First-principles data

1. Ni(cyclo[CCHCHCHCH])(CH2CHCH2) adsorbed on Al/Ni-terminated NiAl(110): rev-vdW-DF2 shortest bond from adsorbate Ni to surface Ni 2.41 Å, shortest bond from adsorbate Ni to surface Al 2.71 Å, shortest bond from adsorbate C to surface Ni 2.03 Å, shortest bond from adsorbate C to surface Al 2.24 Å, longest Ni-C bond length within the adsorbate 2.10 Å, longest C-C bond length within the adsorbate 1.48 Å